Calculated properties

MgSr<sub>2</sub>O<sub>2</sub>Br<sub>2</sub> in I4/mmm by TDDFT on the F centre (PBE0, in an embedded cluster) → band-averaged optical absorption energy of the F centre calculated with TD-DFT 2.97 eV, lowest F-center absorption energy (TDDFT) 2.94 eV, F-center band splitting (TDDFT) 0.08 eV
Li<sub>8</sub>Te<sub>2</sub>SeS in I4/mmm by TDDFT on the F centre (PBE0, in an embedded cluster) → band-averaged optical absorption energy of the F centre calculated with TD-DFT 2.51 eV, lowest F-center absorption energy (TDDFT) 2.03 eV, F-center band splitting (TDDFT) 0.72 eV
rock salt sodium fluoride by TDDFT on the F centre (PBE0, in an embedded cluster) → band-averaged optical absorption energy of the F centre calculated with TD-DFT 4.37 eV, lowest F-center absorption energy (TDDFT) 4.37 eV, F-center band splitting (TDDFT) 0.00 eV